{"compound": "tetragonal Li2LaPrO2Te2", "space_group": "P4mm", "method": "r²SCAN shifted to the HSE06 gap", "ordinary refractive index at 589 nm": 2.57, "n (E ∥ c, λ = 589 nm)": 2.47}
{"compound": "gamma-GeTe", "space_group": "Pnma", "method": "r²SCAN+rVV10 shifted to the HSE06 gap", "real part of the refractive index for E ∥ a at 589 nm": 4.13, "n (E ∥ b, λ = 589 nm)": 4.33, "n (E ∥ c, λ = 589 nm)": 4.82, "experimental value": "GeTe (R3m): refractive index = 6; GeTe (distorted rock-salt, R3m): refractive index = 6 (electronic part, low-frequency (long-wavelength) limit)"}
{"compound": "monoclinic C12H16N2", "space_group": "P21/c", "method": "r²SCAN+rVV10 shifted to the HSE06 gap", "refractive index for 589 nm light polarised at an angle of 3° to the a-axis": 1.58, "n (E ∥ b, λ = 589 nm)": 1.59, "refractive index (589 nm, nearly ⊥ ab plane)": 1.71}
{"compound": "trigonal PbPdUO6", "space_group": "P-31c", "method": "r²SCAN shifted to the HSE06 gap", "ordinary refractive index at 589 nm": 2.88, "n (E ∥ c, λ = 589 nm)": 2.73}
{"compound": "tetragonal Rb2OsCl6", "space_group": "I4/mmm", "method": "r²SCAN+rVV10 shifted to the HSE06 gap", "ordinary refractive index at 589 nm": 1.98, "n (E ∥ c, λ = 589 nm)": 2.12}
{"compound": "BiICl4", "space_group": "C2/c", "method": "r²SCAN+rVV10 shifted to the HSE06 gap", "589 nm refractive index for polarization 40° off the c-axis": 2.04, "n (E ∥ b, λ = 589 nm)": 2.05, "refractive index for 589 nm light polarised at an angle of 42° to the a-axis": 2.54}
{"compound": "triclinic KHgF6", "space_group": "P-1", "method": "r²SCAN shifted to the HSE06 gap", "refractive index along a* (λ = 589 nm)": 1.92, "589 nm refractive index for polarization 33° off the c-axis": 2.28, "refractive index for 589 nm light polarised at an angle of 47° to the b-axis": 3.13}
{"compound": "monoclinic Gd3Al4CmO12", "space_group": "Pm", "method": "r²SCAN shifted to the HSE06 gap", "n (E ∥ b, λ = 589 nm)": 1.93, "n (E ∥ c, λ = 589 nm)": 1.94, "real part of the refractive index for E ∥ a at 589 nm": 1.96}
{"compound": "rhombohedral K2PbSnBr6", "space_group": "R3", "method": "r²SCAN shifted to the HSE06 gap+SOC", "ordinary refractive index at 589 nm": 2.38, "n (E ∥ c, λ = 589 nm)": 2.34}
{"compound": "monoclinic TmCuW2O8", "space_group": "P2/c", "method": "r²SCAN shifted to the HSE06 gap", "n (E ∥ b, λ = 589 nm)": 2.51, "refractive index for 589 nm light polarised at an angle of 35° to the a-axis": 2.79, "589 nm refractive index for polarization 11° off the c-axis": 3.07}
{"compound": "monoclinic Sr3AsP", "space_group": "C2/c", "method": "r²SCAN+rVV10 shifted to the HSE06 gap", "refractive index for 589 nm light polarised at an angle of 45° to the a-axis": 3.07, "589 nm refractive index for polarization 39° off the c-axis": 3.23, "n (E ∥ b, λ = 589 nm)": 3.32}
{"compound": "rhombohedral CdAl4Sb4S", "space_group": "R3m", "method": "r²SCAN+rVV10 shifted to the HSE06 gap", "ordinary refractive index at 589 nm": 3.37, "n (E ∥ c, λ = 589 nm)": 3.43}
{"compound": "monoclinic HoAuO3", "space_group": "P21/m", "method": "r²SCAN shifted to the HSE06 gap", "refractive index for 589 nm light polarised at an angle of 16° to the a-axis": 2.18, "n (E ∥ b, λ = 589 nm)": 2.53, "589 nm refractive index for polarization 17° off the c-axis": 2.57}
{"compound": "monoclinic KMn(SO4)2", "space_group": "C2/m", "method": "r²SCAN+U shifted to the HSE06 gap", "refractive index for 589 nm light polarised at an angle of 24° to the a-axis": 1.59, "589 nm refractive index for polarization 29° off the c-axis": 1.79, "refractive index for 589 nm light polarised at an angle of 20° to the b-axis": 1.81}
{"compound": "triclinic C14H11ClF3N", "space_group": "P-1", "method": "r²SCAN+rVV10 shifted to the HSE06 gap", "589 nm refractive index for polarization 44° off the c-axis": 1.56, "refractive index for 589 nm light polarised at an angle of 24° to the b-axis": 1.88, "refractive index for 589 nm light polarised at an angle of 44° to the a-axis": 2.41}
{"compound": "monoclinic Cs2ThBr4F2", "space_group": "C2/m", "method": "r²SCAN+rVV10 shifted to the HSE06 gap", "589 nm refractive index for polarization 50° off the c-axis": 1.68, "refractive index for 589 nm light polarised at an angle of 38° to the a-axis": 1.79, "n (E ∥ b, λ = 589 nm)": 1.79}